First-principles data

Crystal; Symmetry; System; Theory; Remark; Result
L12 Mn3Sb; Pm-3m; -; PBEsol+DMFT; -; "maximum PM-phase persistent d-shell moment 3.532 μ_B; instantaneous d-shell moment (maximum over sites) 3.679 μ_B"
GaAl2N2P(11-20) surface; P3m1; 6.7 Å film; HISS; doubtful: it includes the strain energy of another functional's geometry; surface formation energy 0.81 J m-2